DFT results

According to DFT (r2SCAN), orthorhombic LiAl3Si6 [Pmma, #51] has a shear modulus of elasticity of 51 GPa and an E of 127 GPa. According to DFT (r2SCAN), tetragonal Zr2WN2 [P4/nmm, #129] has a shear modulus of elasticity of 160 GPa and an E of 401 GPa. At the DFT (r2SCAN) level, rhombohedral LuHfN2 [R-3m, #166] shows a shear modulus of elasticity of 179 GPa and an E of 428 GPa. At the DFT (r2SCAN) level, Zn(OH)2·H2O [P31c] shows a shear modulus of elasticity of 10 GPa and an E of 27 GPa. According to DFT (r2SCAN), rhombohedral Mg7Si2Bi2 [R-3m, #166] has a shear modulus of elasticity of 31 GPa and an E of 78 GPa. According to DFT (r2SCAN), cubic Ba2OsO6 [Fm-3m, #225] has a shear modulus of elasticity of 26 GPa and an E of 69 GPa. At the DFT (r2SCAN) level, hexagonal Zr3C2Bi [P63/mmc, #194] shows a shear modulus of elasticity of 83 GPa and an E of 210 GPa. According to DFT (r2SCAN), tetragonal TaNbGeSi3 [P4mm, #99] has a shear modulus of elasticity of 141 GPa and an E of 335 GPa.